When Zn-doped wurtzite Al0.67Sc0.33N with 12.5% cation substitution and compensating N vacancies on 4.17% of N sites (zero external stress, random alloy modelled by one Al26Sc16Zn6N46 SQS, no domain walls) is calculated with DFT-HSE06 (remark: the same calculation in r2SCAN+rVV10 missed its lab check), the d33 is 25.7 pm/V, the d31 is -9.0 pm/V, the d15 is -2.5 pm/V and the effective d33,f of a film clamped by its substrate, along c is 13.86 pm/V.
We ran r²SCAN+rVV10 on an As dangling bond backed by one As atom, one Ga atom and one In atom near the Al2O3 interface with the As-terminated (001) face of In0.5Ga0.5As (1.3 Å into the In0.5Ga0.5As from interface 1, the upper As-terminated (001) face of In0.5Ga0.5As against Al2O3, total charge 0, reaction: As-H + H2O → As-OH + H2) (remark: one path at one site in one model; an end point may not be fully relaxed; more than one step, with one saddle converged; not checked against measurements) and found that its ETS − EIS is 1.60 eV.
We ran r²SCAN on r²SCAN+rVV10 geometries on the 2H polytype of MoSe2 (P63/mmc) with rhenium replacing 12.5% of the molybdenum (2.0×10²¹ dopant atoms per cm³) (layered bulk, neutral dopants in a periodic supercell, undoped r2SCAN+rVV10 lattice parameters, without SOC) (remark: the same calculation in HSE06 missed its lab check) and found that its computed ΔEg (undoped host, same electron density, jellium background) is -0.010 eV.
We ran HSE06 on r²SCAN geometries on the 28 In atoms in amorphous In-Ga-Zn-O (In:Ga:Zn = 2:2:1) (quenched, defect-free, sample ID 5) (remark: such values missed their lab check, which had only other elements; a learned potential made the glass) and found that its mean abs(C_Q) of In-115 over all sites is 201 MHz, its ¹¹⁵In QCC C_Q (mean magnitude over the 16 atoms with an oxygen coordination number of 5) is 223 MHz and its ¹¹⁵In QCC C_Q (mean magnitude over the 12 atoms with an oxygen coordination number of 6) is 172 MHz.
We ran transition-state theory on optB88-vdW//r²SCAN+rVV10 on the reaction [C4H9S]* + AlMe3 → Me* + [C4H9S]AlMe2 (AlMe3 = trimethylaluminium) at a full inhibitor layer of butanethiol (bound by BuSH → C4H9S* + ½ H2; 5.7 per nm²) on bare Ru(0001) (1.57 nm² cell, gas at 10 Pa) (remark: not checked against measurements; from a constrained structure, not a true saddle; the top may be a constrained point on the way into the layer; with estimated vibrations) and found that its log10 of the net rate per site in s⁻¹ at 150 °C, ignoring competing reactions is -20.0, its log10 of the net rate per site in s⁻¹ at 250 °C, ignoring competing reactions is -16.1 and its log10 of the net rate per site in s⁻¹ at 350 °C, ignoring competing reactions is -13.4.
We ran DD-r²SCAN on an interstitial hydrogen atom in theta-alumina (ground-state configuration in each charge state) (remark: not checked against measurements) and found that its relaxation volume in charge state +1 with the Fermi level at the valence band maximum is 2.5 Å^3, its V_rel (q = +1, EF = CBM) is 9.7 Å^3, its dE_f/dε_∥ ((001) biaxial strain, tension positive, charge state +1, EF = E_VBM) is -76 meV/% and its strain derivative of the defect formation energy under uniaxial tension along [100], charge state +1, Fermi level at the VBM is -38 meV/%.
We ran DD-PBE0 on HSE06 geometries on an interstitial hydrogen atom in zinc blende gallium arsenide (charge 0, spin 1/2, about C3v symmetry, nucleus: As with 4 Ga at 2.43 to 2.45 Å, 4.58 Å from the atom with the most spin, mean of 3 alike) (remark: this charge is never the stable one; the isotropic part lacks core polarization) and found that its A_iso(⁷⁵As) is 43.0 MHz and its ⁷⁵As anisotropic hyperfine constant b (A∥ = a + 2b) is 7.54 MHz.
We ran DFT-PBEsol on platinum hopping between interstitial positions in InGaZnO4 (IGZO) in No. 10 (with its cations ordered, path: the lowest for long-range travel along one line, charge +2) (remark: a rival form or path lies close; not checked against measurements) and found that its migration volume (positive if pressure raises the barrier) is 1.7 Å^3, its strain derivative of the migration barrier for biaxial strain in the (001) plane (tensile positive) is 42 meV/% and its strain derivative of the migration barrier for uniaxial stress along [100] (tensile strain positive) is -22 meV/%.
When CH3 on N's site in free-standing monolayer h-BN is calculated with r²SCAN+rVV10 (remark: the same atoms are lower as another defect; one charge is never the lowest in HSE06 (negative U); such values missed their lab check), the E(0/-) - E_VBM is 5.86 eV and the position of the 0/-1 defect transition level relative to E_vac is -0.18 eV.
We ran RPBE//rev-vdW-DF2 on SiFI3 adsorbate on Mo3Si(110), Si-terminated (remark: the same calculation in rev-vdW-DF2 missed its lab check; some starts fell apart, so it may be short-lived) and found that its binding energy to the surface (negative if bound) is -0.79 eV and its ΔEf [HF(g)/SiH4(g)/HI(g)/H2(g) reference] is -3.60 eV.
When heavily doped Si (Fd-3m) with Ge substituting for 1.85% of the host atoms (9.2×10²⁰ cm⁻³) (neutral dopants arranged periodically, fixed undoped r2SCAN cell, without spin-orbit interaction) is calculated with HSE06 on r²SCAN geometries (remark: not checked against measurements), the impurity scattering potential for electrons (rms matrix element times cell volume) at q = 1.09 Å⁻¹ and 0.14 eV from the conduction band edge is 9 eV Å³.
When polar orthorhombic (Pca21) Hf0.5Zr0.5O2 with Ga on 9.38% of the cation sites and V on 9.38% of the cation sites (stress-free, one quasi-random Hf13Zr13Ga3V3O64 cell, single domain, axis 1 the long one and 3 along the polarization as counted from fluorite) is calculated with r²SCAN+rVV10 (remark: not checked against measurements), the second-order elastic constant C11 is 230 GPa, the second-order elastic constant C22 is 353 GPa, the second-order elastic constant C33 is 360 GPa, the second-order elastic constant C23 is 133 GPa, the second-order elastic constant C13 is 74 GPa and the second-order elastic constant C12 is 98 GPa.
We ran DFT-PBEsol on an interstitial bromine atom in HfO2 (hafnium oxide) in No. 29 (at the energy minimum of the migration path) (remark: a rival form or path lies close; not checked against measurements) and found that its relaxation volume in charge state +1 with the Fermi level at the valence band maximum is 17.9 Å^3 and its V_rel (q = +1, EF = CBM) is 19.8 Å^3.
We ran HSE06 (relaxed in HSE06) on H_i defect in amorphous In-Zn oxide, cation ratio In:Zn = 2:1 (remark: a learned potential made the glass; not checked against measurements; some of its traps are shallow in r2SCAN, and may ionise in a larger cell) and found that its standard deviation across sites of the energy of a hydroxyl next to two trapped electrons relative to the hydride in charge state -1 is 0.57 eV.
We ran HSE06-D3(BJ)//r²SCAN+rVV10 on the ligand transfer F* + AlCl(CH3)2 → Cl* + AlF(CH3)2, which hands Cl to the added Hf atom (originally bonded to 6 F) on HfF4(100) with one added HfF4 unit (in-plane supercell area: 1.52 nm2) (remark: r2SCAN+rVV10 missed its lab check on barriers; a barrierless path may exist; a higher saddle may lie on the way; a lower path may exist) and found that its ΔE‡ relative to the adsorbed state is 0.35 eV, its ETS relative to the separated reactants is -1.31 eV, its reverse barrier from the adsorbed products is 0.59 eV and its effective barrier including desorption, defined as the largest rise from any state to a later state is 1.94 eV.
We ran rev-vdW-DF2 on the dissociation step SiOC(CF3)(CHC(CF3)(O))(a) → hfac(a) + Si(a) at the (111) face of Ir (hfac: hexafluoroacetylacetonate) (remark: not checked against measurements) and found that its ΔEr (each adsorbed species calculated separately) is 0.33 eV.